Simulation summary

* FeRb$_2$I$_4$ (space group #4), Cl-on-I substitution ($\mathrm{Cl_{I}}$) (site 1 of 4), site fraction 1/16: PBEsol calculated max. energy gap near E$_F$ 0.841 eV, calculated energy of the lowest unoccupied state relative to the highest occupied state 0.000 eV
* W$_2$ZrTe$_6$ (space group #162): LDA formation energy from the elements -0.18 eV per atom
* Si2Ge (space group P43212): PBEsol K$_0$ 71 GPa
* TlNdS$_2$ (space group #166): SCAN+rVV10 DOS near E$_F$ (about ±0.4 eV) 0.053 states/eV per atom, spin polarization around the Fermi energy 98.79 %, highest spin magnetic moment among all atomic sites 2.638 μ_B